First-principles data

LiZn2GaS4 (I-42m) (-2.4% biaxial strain parallel to (100), zero out-of-plane strain) was studied in PBEsol, where its energy relative to the unstrained cell equals 11.39 meV/atom and its mean in-plane stress, positive in tension equals -3.684 GPa.
TiAl3-type TaPd3 (+2.4% [100] uniaxial strain) was studied in EAM (force field), where its energy relative to the unstrained cell equals -2.851 meV/atom and its uniaxial stress, positive in tension equals -2.265 GPa.
SnSb2Te4 (R-3m) (uniaxially strained by +1.5% along [1-100], zero transverse strain) was studied in rev-vdW-DF2, where its energy relative to the unstrained cell equals 1.664 meV/atom and its uniaxial stress, positive in tension equals 1.081 GPa.
Within MEAM (force field), MoPt (Pmma) (+1.5% biaxial strain in the (001) plane) is found to have an energy relative to the unstrained cell of 9.831 meV/atom and a mean in-plane stress, positive in tension of 7.157 GPa.
Te2Se (P63mc) (uniaxially strained by +3% along [0001], zero transverse strain) was studied in r2SCAN+D3(BJ), where its energy relative to the unstrained cell equals 2.248 meV/atom and its uniaxial stress, positive in tension equals 0.800 GPa.
Within PBEsol+D3(BJ), Bi2InO4F (C2/m) (-0.8% biaxial strain in the (001) plane) is found to have an energy relative to the unstrained cell of 1.131 meV/atom and a mean in-plane stress, positive in tension of -1.681 GPa.
Within PET-MAD-S 1.6 (machine-learned potential), Mg3Cu2Zn2P4 (P-3m1) (-2.4% uniaxial strain along [11-20], other dimensions held) is found to have an energy relative to the unstrained cell of 5.255 meV/atom and a uniaxial stress, positive in tension of -4.472 GPa.
Ga3Al3N4P2 (P3m1) (-4.5% uniaxial strain along [11-20]) was studied in PET-OMat-S (machine-learned potential), where its energy relative to the unstrained cell equals 16.03 meV/atom and its uniaxial stress, positive in tension equals -7.936 GPa.
tin(IV) oxide (SnO2) (Fd-3m) (+3% [110]/[001] shear strain) was studied in PET-OMat-S (machine-learned potential), where its energy relative to the unstrained cell equals 2.825 meV/atom and its shear stress equals 1.871 GPa.
Within PET-OMAD-S (machine-learned potential), Ge2SiN4 (I-42d) (uniaxially strained by +2% along [001], zero transverse strain) is found to have an energy relative to the unstrained cell of 3.883 meV/atom and a uniaxial stress, positive in tension of 5.773 GPa.
Within LDA, B11 TiAu (under biaxial strain of -2% in the (001) plane) (remark: doubtful) is found to have an energy relative to the unstrained cell of 7.222 meV/atom.
NbTe4 (P4/mcc) (+1.5% biaxial strain in the (100) plane) was studied in MACE-MPA-0 (machine-learned potential), where its energy relative to the unstrained cell equals 3.457 meV/atom and its mean in-plane stress, positive in tension equals 1.221 GPa.
Within PET-OMAD-S+D3(BJ) (machine-learned potential), tantalum(V) oxide (Ta2O5) (Pbam) (uniaxially strained by +2% along [100], zero transverse strain) (remark: doubtful: it relaxed to a cell whose proportions differ from the given one's by over 8%) is found to have an energy relative to the unstrained cell of 2.590 meV/atom and a uniaxial stress, positive in tension of 1.929 GPa.
Within EAM (force field), Ag7Cu (P4/mmm) (under biaxial strain of -1% in the (110) plane) is found to have an energy relative to the unstrained cell of 0.965 meV/atom and a mean in-plane stress, positive in tension of -0.971 GPa.
Within r2SCAN+D3(BJ), InGa7Te3Se5 (P3m1) (under biaxial strain of -1.5% in the (0001) plane) is found to have an energy relative to the unstrained cell of 4.421 meV/atom and a mean in-plane stress, positive in tension of -1.699 GPa.
K2AuCuSe2 (C2/m) (+1.5% biaxial strain parallel to (010), zero out-of-plane strain) was studied in PBEsol, where its energy relative to the unstrained cell equals 2.311 meV/atom and its mean in-plane stress, positive in tension equals 0.848 GPa.